Calculated properties

[r²SCAN] Ag3 Ba2 Ga5 (space group P-4m2): shear modulus G = 18.4 GPa, E-modulus = 49.5 GPa, Poisson's ratio σ = 0.35, density ρ = 6.76 g/cm^3, bulk modulus under hydrostatic loading = 54.3 GPa, universal anisotropy index A^U = 0.08
[r²SCAN] Se3 Y4 Zn1 (space group I4/mmm): shear modulus G = 44.5 GPa, E-modulus = 111 GPa, Poisson's ratio σ = 0.25, density ρ = 5.63 g/cm^3, bulk modulus under hydrostatic loading = 74.2 GPa, universal anisotropy index A^U = 1.2
[r2SCAN+rVV10] Ce1 Cs1 P2 S6 (space group P21/c): shear modulus G = 11.5 GPa, E-modulus = 30.0 GPa, Poisson's ratio σ = 0.31, density ρ = 3.38 g/cm^3, bulk modulus under hydrostatic loading = 25.5 GPa, universal anisotropy index A^U = 1.1
[r²SCAN] TiFeCoIn (space group F-43m): shear modulus G = 75.9 GPa, E-modulus = 191 GPa, Poisson's ratio σ = 0.26, density ρ = 8.02 g/cm^3, bulk modulus under hydrostatic loading = 133 GPa, universal anisotropy index A^U = 0.25
[r²SCAN] Rh3 Ru1 V2 (space group P2/m): shear modulus G = 128 GPa, E-modulus = 329 GPa, Poisson's ratio σ = 0.29, density ρ = 10.5 g/cm^3, bulk modulus under hydrostatic loading = 261 GPa, universal anisotropy index A^U = 0.19
[r²SCAN] Ba1 Hf1 P2 (space group R-3m): shear modulus G = 48.6 GPa, E-modulus = 120 GPa, Poisson's ratio σ = 0.24, density ρ = 6.38 g/cm^3, bulk modulus under hydrostatic loading = 76.2 GPa, universal anisotropy index A^U = 0.95
[r²SCAN] Al1 Bi1 Pd6 (space group P4/mmm): shear modulus G = 53.7 GPa, E-modulus = 145 GPa, Poisson's ratio σ = 0.35, density ρ = 11.5 g/cm^3, bulk modulus under hydrostatic loading = 160 GPa, universal anisotropy index A^U = 0.33
[r2SCAN+rVV10] C12H8O4 (space group P-1): shear modulus G = 11.8 GPa, E-modulus = 30.9 GPa, Poisson's ratio σ = 0.31, density ρ = 1.65 g/cm^3, bulk modulus under hydrostatic loading = 14.9 GPa, universal anisotropy index A^U = 37
[r²SCAN] O3 Pb1 Ti1 (space group C2/c): shear modulus G = 29.6 GPa, E-modulus = 71.8 GPa, Poisson's ratio σ = 0.21, density ρ = 6.34 g/cm^3, bulk modulus under hydrostatic loading = 36.0 GPa, universal anisotropy index A^U = 1.9; vs measured: O3 Pb1 Ti1 (P4mm): Young's modulus = 81 GPa (298 K); O3 Pb1 Ti1 (phase not stated): Poisson's ratio = 0.2 (approximate, ceramic with O3 Pb1 Ti1 main phase); O3 Pb1 Ti1 (tetragonal perovskite, P4mm): bulk modulus = 88 GPa (single crystal, Brillouin light scattering); O3 Pb1 Ti1 (tetragonal, P4mm): density = 7.94 g/cm³ (calculated from crystal structure)
[r²SCAN] Ba2Mg4Sn3Bi (space group P-4m2): shear modulus G = 24.0 GPa, E-modulus = 59.9 GPa, Poisson's ratio σ = 0.25, density ρ = 5.19 g/cm^3, bulk modulus under hydrostatic loading = 40.0 GPa, universal anisotropy index A^U = 0.08
[r²SCAN] Au1 Hf1 Si1 (space group C2/m): shear modulus G = 61.8 GPa, E-modulus = 165 GPa, Poisson's ratio σ = 0.33, density ρ = 13.1 g/cm^3, bulk modulus under hydrostatic loading = 164 GPa, universal anisotropy index A^U = 0.25
[r²SCAN] F8 Sr1 Y2 (space group C2/m): shear modulus G = 26.7 GPa, E-modulus = 72.9 GPa, Poisson's ratio σ = 0.37, density ρ = 4.78 g/cm^3, bulk modulus under hydrostatic loading = 89.0 GPa, universal anisotropy index A^U = 8.9
[r²SCAN] YFeC2 (space group Amm2): shear modulus G = 94.0 GPa, E-modulus = 234 GPa, Poisson's ratio σ = 0.24, density ρ = 5.63 g/cm^3, bulk modulus under hydrostatic loading = 146 GPa, universal anisotropy index A^U = 0.46
[r²SCAN] Cu1 Ga5 S8 (space group P-42m): shear modulus G = 32.3 GPa, E-modulus = 80.5 GPa, Poisson's ratio σ = 0.25, density ρ = 3.85 g/cm^3, bulk modulus under hydrostatic loading = 52.6 GPa, universal anisotropy index A^U = 0.97
[r²SCAN] Fe1 Mo1 P1 (space group Pnma): shear modulus G = 154 GPa, E-modulus = 391 GPa, Poisson's ratio σ = 0.27, density ρ = 8.48 g/cm^3, bulk modulus under hydrostatic loading = 284 GPa, universal anisotropy index A^U = 0.12
[r²SCAN] PbZrO3 (space group Pbam): shear modulus G = 69.5 GPa, E-modulus = 176 GPa, Poisson's ratio σ = 0.27, density ρ = 8.00 g/cm^3, bulk modulus under hydrostatic loading = 122 GPa, universal anisotropy index A^U = 0.11; vs measured: density = 8.3 g/cm³, bulk modulus = 154 GPa (orthorhombic (I), Birch-Murnaghan fit with K' fixed at 4, high-pressure X-ray diffraction)
[r²SCAN] SmAsO4 (space group I41/a): shear modulus G = 70.1 GPa, E-modulus = 183 GPa, Poisson's ratio σ = 0.30, density ρ = 6.52 g/cm^3, bulk modulus under hydrostatic loading = 154 GPa, universal anisotropy index A^U = 0.41
[r2SCAN+rVV10] BaP3 (space group P21/c): shear modulus G = 26.6 GPa, E-modulus = 66.8 GPa, Poisson's ratio σ = 0.25, density ρ = 3.83 g/cm^3, bulk modulus under hydrostatic loading = 44.6 GPa, universal anisotropy index A^U = 0.58
[r²SCAN] Ag3 F7 Sn1 (space group Cm): shear modulus G = 9.8 GPa, E-modulus = 27.9 GPa, Poisson's ratio σ = 0.42, density ρ = 6.08 g/cm^3, bulk modulus under hydrostatic loading = 56.3 GPa, universal anisotropy index A^U = 2.4
[r²SCAN] Na3P3O6N3H3·H2O (space group C2): shear modulus G = 21.5 GPa, E-modulus = 54.7 GPa, Poisson's ratio σ = 0.27, density ρ = 2.40 g/cm^3, bulk modulus under hydrostatic loading = 40.2 GPa, universal anisotropy index A^U = 0.24
[r²SCAN] Zr2Pd2In (space group P42/mnm): shear modulus G = 46.4 GPa, E-modulus = 125 GPa, Poisson's ratio σ = 0.35, density ρ = 8.80 g/cm^3, bulk modulus under hydrostatic loading = 139 GPa, universal anisotropy index A^U = 0.09
[r²SCAN] Cu1 La1 Pt1 Y1 (space group Amm2): shear modulus G = 21.7 GPa, E-modulus = 59.6 GPa, Poisson's ratio σ = 0.37, density ρ = 8.58 g/cm^3, bulk modulus under hydrostatic loading = 77.4 GPa, universal anisotropy index A^U = 0.24
[r²SCAN] Mn1 Ni2 V1 (space group I4/mmm): shear modulus G = 89.6 GPa, E-modulus = 229 GPa, Poisson's ratio σ = 0.28, density ρ = 7.90 g/cm^3, bulk modulus under hydrostatic loading = 169 GPa, universal anisotropy index A^U = 1.8
[r²SCAN] Be13 Ho1 (space group Fm-3c): shear modulus G = 133 GPa, E-modulus = 288 GPa, Poisson's ratio σ = 0.08, density ρ = 3.57 g/cm^3, bulk modulus under hydrostatic loading = 115 GPa, universal anisotropy index A^U = 0.03; vs measured: density = 3.51 g/cm³ (X-ray density)
[r²SCAN] Ca1 Hf1 O8 P2 (space group C2/m): shear modulus G = 49.7 GPa, E-modulus = 121 GPa, Poisson's ratio σ = 0.22, density ρ = 4.33 g/cm^3, bulk modulus under hydrostatic loading = 63.1 GPa, universal anisotropy index A^U = 1.0
[r²SCAN] Mg4SnN4 (space group P-1): shear modulus G = 70.4 GPa, E-modulus = 176 GPa, Poisson's ratio σ = 0.25, density ρ = 3.98 g/cm^3, bulk modulus under hydrostatic loading = 118 GPa, universal anisotropy index A^U = 0.50
[r2SCAN+U] Mg3FeO6 (space group R-3): shear modulus G = 49.2 GPa, E-modulus = 132 GPa, Poisson's ratio σ = 0.34, density ρ = 3.64 g/cm^3, bulk modulus under hydrostatic loading = 140 GPa, universal anisotropy index A^U = 0.58
[r²SCAN] Au1 Ca6 Rh1 Sr2 (space group Fm-3m): shear modulus G = 13.9 GPa, E-modulus = 35.3 GPa, Poisson's ratio σ = 0.27, density ρ = 3.12 g/cm^3, bulk modulus under hydrostatic loading = 25.9 GPa, universal anisotropy index A^U = 0.29
[r2SCAN+U] Ag1 F8 Ni2 Zn1 (space group C2/m): shear modulus G = 30.4 GPa, E-modulus = 83.4 GPa, Poisson's ratio σ = 0.37, density ρ = 5.06 g/cm^3, bulk modulus under hydrostatic loading = 106 GPa, universal anisotropy index A^U = 2.9
[r²SCAN] La1 N1 O1 Sr1 (space group R3m): shear modulus G = 53.6 GPa, E-modulus = 137 GPa, Poisson's ratio σ = 0.28, density ρ = 5.87 g/cm^3, bulk modulus under hydrostatic loading = 103 GPa, universal anisotropy index A^U = 0.20
[r2SCAN+rVV10] La2 N1 Sn1 Y1 (space group P4/mmm): shear modulus G = 46.8 GPa, E-modulus = 118 GPa, Poisson's ratio σ = 0.26, density ρ = 6.64 g/cm^3, bulk modulus under hydrostatic loading = 81.6 GPa, universal anisotropy index A^U = 0.40
[r²SCAN] Gd4Hf3O12 (space group P-1): shear modulus G = 80.8 GPa, E-modulus = 209 GPa, Poisson's ratio σ = 0.30, density ρ = 8.74 g/cm^3, bulk modulus under hydrostatic loading = 170 GPa, universal anisotropy index A^U = 0.19